DFT results

1. V_O–2H complex near the interface of a-Al2O3 on a-In3GaZn2O8, 5.2 Å into the amorphous Al2O3 from interface 1: TASK (remark: one site in one model; the passivant doesn't stay bonded at the defect; the same calculation in HSE06 missed its lab check) (+4/+2) charge transition level above the VBM of amorphous In3GaZn2O8 0.61 eV
2. V_O with added N near the a-HfO2/a-In3GaZn2O8 interface, 0.0 Å into the amorphous HfO2 from interface 2: HISS (remark: one site in one model; includes a wider rearrangement of the stack; the same calculation in HSE06 missed its lab check) (+4/+3) charge transition level above the VBM of amorphous In3GaZn2O8 1.60 eV, (+3/+2) charge transition level above the VBM of amorphous In3GaZn2O8 1.82 eV